When Al8SbAs7 (F-43m) is calculated with r2SCAN+rVV10, the mass per unit volume is 3.81 g/cm^3, the ΔE vs. competing phases is 20 meV per atom and the crystal binding energy relative to isolated atoms is 3.93 eV per atom.
When Bi3 Sb2 Te2 (C2/m) is calculated with r2SCAN+rVV10, the mass per unit volume is 7.68 g/cm^3, the ΔE vs. competing phases is 100 meV per atom, the crystal binding energy relative to isolated atoms is 2.64 eV per atom and the Fermi-level density of states is 0.25 per eV per atom.
We ran r2SCAN on Cu1 Na1 Te1 (P4/nmm) and found that its mass per unit volume is 5.26 g/cm^3, its ΔE vs. competing phases is 34 meV per atom and its crystal binding energy relative to isolated atoms is 3.00 eV per atom.
When KSbP2S6 (P21) is calculated with r2SCAN, the mass per unit volume is 2.69 g/cm^3, the ΔE vs. competing phases is -25 meV per atom and the crystal binding energy relative to isolated atoms is 3.37 eV per atom.
When InV3O8 (P1) is calculated with r2SCAN+U, the mass per unit volume is 4.41 g/cm^3 and the ΔE vs. competing phases is 88 meV per atom.
When terbium monosulfide (TbS) (Fm-3m) is calculated with r2SCAN, the mass per unit volume is 7.47 g/cm^3 and the Fermi-level density of states is 0.42 per eV per atom. As measured, TbS (Fm-3m) has a density of 7.56 g/cm³ (NaCl type).
When Ag1 Ga2 Sc3 (P-3m1) is calculated with r2SCAN, the mass per unit volume is 5.52 g/cm^3, the ΔE vs. competing phases is 28 meV per atom, the crystal binding energy relative to isolated atoms is 3.98 eV per atom and the Fermi-level density of states is 0.61 per eV per atom.
We ran r2SCAN on Hf1 Li2 N2 (P-3m1) and found that its mass per unit volume is 7.41 g/cm^3, its ΔE vs. competing phases is -111 meV per atom and its crystal binding energy relative to isolated atoms is 5.18 eV per atom.
We ran r2SCAN+U on Ni5ZrO4(BO3)2 (Pmc21) and found that its mass per unit volume is 5.27 g/cm^3 and its ΔE vs. competing phases is 51 meV per atom.
When Cd1 P1 Sb1 Sn1 (I2$_1$2$_1$2$_1$) is calculated with r2SCAN, the mass per unit volume is 5.32 g/cm^3 and the crystal binding energy relative to isolated atoms is 2.65 eV per atom.
We ran r2SCAN on V1 W1 (Pm-3m) and found that its mass per unit volume is 13.53 g/cm^3, its ΔE vs. competing phases is 3 meV per atom, its crystal binding energy relative to isolated atoms is 6.40 eV per atom and its Fermi-level density of states is 0.86 per eV per atom.
When As2 Pt6 Sr1 (Pa-3) is calculated with r2SCAN, the mass per unit volume is 14.16 g/cm^3, the ΔE vs. competing phases is 51 meV per atom, the crystal binding energy relative to isolated atoms is 5.17 eV per atom and the Fermi-level density of states is 0.33 per eV per atom.
We ran r2SCAN on Cu2CdGeTe4 (I-42m) and found that its mass per unit volume is 5.96 g/cm^3, its ΔE vs. competing phases is 12 meV per atom and its crystal binding energy relative to isolated atoms is 2.96 eV per atom. Measurements on it find a density of 6.05 g/cm³ (tetragonal).
When Ca2 Co1 In8 (P4/mmm) is calculated with r2SCAN, the mass per unit volume is 6.78 g/cm^3, the ΔE vs. competing phases is 33 meV per atom, the crystal binding energy relative to isolated atoms is 2.85 eV per atom and the Fermi-level density of states is 0.38 per eV per atom.
We ran r2SCAN on Ba3 Cu2 O5 (Immm) and found that its mass per unit volume is 6.33 g/cm^3, its ΔE vs. competing phases is 26 meV per atom and its crystal binding energy relative to isolated atoms is 4.84 eV per atom.
When Nb1 S4 Ta1 (Pm) is calculated with r2SCAN+rVV10, the mass per unit volume is 5.65 g/cm^3 and the ΔE vs. competing phases is -4 meV per atom.